First-principles data

Task: estimate the RPBE//rev-vdW-DF2 result for the reaction RuCp2* + H* → Ru(Cp)* + CpH* on Ru(0001) precovered with 7.5 H per nm² (slab cell with a surface area of 1.59 nm²) (remark: the path may rise further; only an estimate, as no saddle converged).
Answer: activation energy relative to the separately adsorbed reactants 2.19 eV

Q: What does optB88-vdW//rev-vdW-DF2 give for the reaction H2O* + F* → HF* + OH* on the Co(0001) surface (remark: the same calculation in rev-vdW-DF2 missed its lab check; the top lies below the separated reactants or products)?
A: The activation energy relative to the separately adsorbed reactants is 0.20 eV.

Q: What does rev-vdW-DF2 give for the reaction Al(CH3)2* + ScBr3* → Al(CH3)2Br* + ScBr2* on Al/Sc-terminated Al3Sc(111) (remark: this method missed its lab check; the saddle is only one stage's, and another may be higher; a lower path, on which other bonds change too, may exist; DFT didn't follow the whole path)?
A: The activation energy relative to the separately adsorbed reactants is 1.13 eV.

Q: What does optB88-vdW//rev-vdW-DF2 give for TiF4* + H* → TiF3* + HF* over the Al-terminated γ-TiAl (110) surface (remark: the same calculation in rev-vdW-DF2 missed its lab check)?
A: The activation energy relative to the separately adsorbed reactants is 2.75 eV.

Task: estimate the optB88-vdW//rev-vdW-DF2 result for the reaction CH2CN* + O* → CHCN* + OH* on Mo(110) (remark: the same calculation in rev-vdW-DF2 missed its lab check).
Answer: activation energy relative to the separately adsorbed reactants 1.73 eV

Q: What does rev-vdW-DF2 give for the reaction MoH2Cp2* + H* → MoHCp2* + H2* on Si-terminated tetragonal MoSi2(112) (remark: this method missed its lab check)?
A: The activation energy relative to the separately adsorbed reactants is 0.94 eV.

Q: What does rev-vdW-DF2 give for the reaction Ti(CH3CH(CH3)O)3(NH2)* + H* → Ti(CH3CH(CH3)O)2(NH2)* + CH3CH(CH3)OH* on N/Ti-terminated TiN(100) (remark: this method missed its lab check; the saddle is only one stage's, and another may be higher; DFT didn't follow the whole path)?
A: The activation energy relative to the separately adsorbed reactants is 1.85 eV.

Q: What does rev-vdW-DF2 give for the surface reaction SiH4(ads) + Cl(ads) → SiH3(ads) + HCl(ads) on Si-terminated IrSi(011) (lattice parameters b < a < c) (remark: this method missed its lab check)?
A: The activation energy relative to the separately adsorbed reactants is 1.27 eV.

Q: What does rev-vdW-DF2 give for the reaction Ir(CH2CHCHCH2)* + O* → Ir* + CH2CHCH(CH2)O* on Ir(111) (remark: this method missed its lab check; the saddle is only one stage's, and another may be higher; a much lower path may exist; DFT didn't follow the whole path)?
A: The activation energy relative to the separately adsorbed reactants is 1.93 eV.

Q: What does optB88-vdW//rev-vdW-DF2 give for the reaction CH3NCCH2* + O* → CH2CNCH2* + OH* on Cu(111) (remark: the same calculation in rev-vdW-DF2 missed its lab check)?
A: The activation energy relative to the separately adsorbed reactants is 0.69 eV.

Task: estimate the rev-vdW-DF2 result for the reaction CH3OH* + Cl* → CH3O* + HCl* on the Rh(111) surface (remark: this method missed its lab check; only an estimate, as no saddle converged).
Answer: activation energy relative to the separately adsorbed reactants 1.53 eV

Task: estimate the rev-vdW-DF2 result for conversion of surface-bound cyclo[CH(O)CH2CH2CHCHCH] to cyclo[CCHCH(O)CH2CH2CH] by O adatoms, with OH* as co-product, on W(110) (remark: this method missed its lab check).
Answer: activation energy relative to the separately adsorbed reactants 1.49 eV

Q: What does r²SCAN+rVV10//rev-vdW-DF2 give for the step in which adsorbed AlH(CH3)2F and adsorbed IrF5 react to give adsorbed Ir(CH3)F5 and adsorbed AlH(CH3)F on Al/Ir-terminated IrAl(110) (remark: the same calculation in rev-vdW-DF2 missed its lab check; a bond is so stretched that an adsorbate may be little more than its pieces; the barrier may be far too high, as the path may not begin at the reactant's lowest pose; only an estimate, as no saddle converged)?
A: The activation energy relative to the separately adsorbed reactants is 1.92 eV.

Q: What does r²SCAN+rVV10//rev-vdW-DF2 give for the reaction Al(CH3CH(CH2)CH3)3* + Ti(N(CH3)2)2Cl2* → Al(CH3CH(CH2)CH3)3Cl* + Ti(N(CH3)2)2Cl* on Al-terminated Al3Ti(110) (remark: the same calculation in rev-vdW-DF2 missed its lab check)?
A: The activation energy relative to the separately adsorbed reactants is 0.67 eV.

Task: estimate the rev-vdW-DF2 result for *AlH(CH3)2F + *RuF4 → *Al(CH3)2F + *RuHF4 on Al-terminated RuAl(100) (remark: this method missed its lab check; the barrier may be too low, as DFT didn't follow the whole path; a much lower path may exist).
Answer: activation energy relative to the separately adsorbed reactants 1.48 eV

Q: What does rev-vdW-DF2 give for the reaction ZrI4* + Si* → ZrI3* + SiI* on Si-terminated ZrSi2(021) (axes c < a < b) (remark: this method missed its lab check)?
A: The activation energy relative to the separately adsorbed reactants is 0.36 eV.